DFT results

We ran transition-state theory on optB88-vdW//r²SCAN+rVV10 on the reaction Y(MeCp)3 → C18H20Y* + H* (by C-H scission, on the surface's metal atoms; Y(MeCp)3 = tris(methylcyclopentadienyl)yttrium) at a full inhibitor layer of aniline (bound by aniline → C6H6N* + ½ H2; 4.5 per nm²) on TiN(100) (clean surface) (surface cell area 1.78 nm², p = 10 Pa) (remark: not checked against measurements; a higher saddle may lie on the way; a product has no bond to the surface, and might desorb; from a constrained structure, not a true saddle; other bonds change too; with estimated vibrations) and found that its log10 of the reverse rate constant in s⁻¹ (250 °C) is -2.1.

We ran transition-state theory on ωB97M-V//r²SCAN+rVV10 on the reaction [C4H9S]* + HfCpCl3 → Cl* + [C4H9S]Hf(C5H5)Cl2 (HfCpCl3 = trichloro(cyclopentadienyl)hafnium) at a full inhibitor layer of butanethiol (bound by BuSH + OH* → C4H9S* + H2O; 3.3 per nm²) on non-crystalline HfO2 with 6.7 surface OH groups per square nanometer (surface cell area 1.19 nm², p = 10 Pa) (remark: not checked against measurements; from a constrained structure, not a true saddle; in the adsorbed product the ligand only bridges to the surface; one patch of a glass that a learned potential made; the constraint may raise the top; the products lie above the transition state; with estimated vibrations) and found that its log10 of the reverse rate constant in s⁻¹ (250 °C) is 9.2.

We ran transition-state theory on optB88-vdW//r²SCAN+rVV10 on the reaction Ta(NMe2)5 → Ta(NMe2)4* + NMe2* (Ta(NMe2)5 = pentakis(dimethylamido)tantalum) at a full inhibitor layer of aniline (bound by aniline → C6H6N* + ½ H2; 5.4 per nm²) on bare Cu(111) (1.48 nm² cell, gas at 10 Pa) (remark: not checked against measurements; a higher saddle may lie on the way; a product has no bond to the surface, and might desorb; a surface atom is drawn up, over an unknown barrier; an unconfirmed saddle; with estimated vibrations) and found that its log10 of the reverse rate constant in s⁻¹ (250 °C) is 10.1.

We ran transition-state theory on rev-vdW-DF2//r²SCAN+rVV10 on the reaction C6H13S* → C6H13* + S* at a full inhibitor layer of hexanethiol (bound by HexSH → C6H13S* + ½ H2; 5.7 per nm²) on clean Ru(0001) (simulation cell cross-section 1.57 nm²) (remark: r2SCAN+rVV10 missed its lab check on layers' densities and losses; the products may lie far above their lowest places; with estimated vibrations) and found that its log10 of the reverse rate constant in s⁻¹ (250 °C) is 10.0.

When the reaction Y(MeCp)3 → C18H20Y* + H* (by C-H scission; Y(MeCp)3 = tris(methylcyclopentadienyl)yttrium) on bare W(110) (1.13 nm² cell, gas at 10 Pa) is calculated with transition-state theory on optB88-vdW//r²SCAN+rVV10 (remark: r2SCAN+rVV10 missed its lab check on sticking probabilities; crowded by its periodic images), the log10 of the reverse rate constant in s⁻¹ (250 °C) is 0.9 and the log10 of the reaction probability per collision (250 °C) is 0.0.